HSEsol predicts that Na₆AsBi (P6̄m2) has a calculated Eg of 0.27 eV.